[PBE0] Cs3Pb4CuF12 in P2/m: net magnetic moment = 0.0 μB/atom
[r2SCAN+D4] Pt2Bi3Br2 in R-3m: net magnetic moment = 0.0 μB/atom
[r2SCAN] Ba2YCu3O7 in Pmmm: net magnetic moment = 0.0 μB/atom
[r2SCAN] Sc₂HfGa in P3̄m1 (remark: the magnetic order is undecided): net magnetic moment = 0.2 μB/atom
[r2SCAN+rVV10] Zr2SiAs3 in P-4m2: net magnetic moment = 0.0 μB/atom
[r2SCAN+rVV10] La₂Ga₂I in P6₃/mmc: net magnetic moment = 0.0 μB/atom
[r2SCAN+rVV10] FrGeCl₃ in Pm3̄m: net magnetic moment = 0.0 μB/atom
[r2SCAN] Li2MgAl20 in I4mm: net magnetic moment = 0.0 μB/atom
[r2SCAN] CsCu2NbO4 in I4/mcm: net magnetic moment = 0.0 μB/atom
[r2SCAN] Lu₄Co₇Ga in P3̄m1: net magnetic moment = 0.8 μB/atom
[r2SCAN+rVV10] CdSiAs₂ in P4̄m2: net magnetic moment = 0.0 μB/atom
[r2SCAN] RaSc₈As₄Se₆ in P2/m: net magnetic moment = 0.0 μB/atom